DFT results

Crystal; Space group; Functional; Result
H₃Cu₂O₃I; R3̄m, rhombohedral; r2SCAN; "near-Fermi-level density of states (DOS, window half-width ≈ 0.4 eV) 0.265 states/eV per atom; spin polarization near the Fermi level -82.09 %; largest single-site spin moment (m_max) 0.652 μ_B"
ordered Mg₀.₅Zn₀.₅Se; P3m1, trigonal; PBEsol; effective mass of electrons 0.14 m₀